At the r2SCAN level, CdSnO3 (#12) (-2% (001) biaxial strain) shows a longest Sn–X distance (X = first-shell neighbor) of 2.111 Å and an εzz (z normal to the (001) plane) of 1.109 %.